Computed values

When Pt4Se4TeS3 (space group P3m1) is calculated with vdW-DF2 (remark: doubtful: it includes the strain energy of another functional's geometry), the energy of mixing from PtSeTe and PtSeS in the P3m1 structure is -3.533 meV/atom.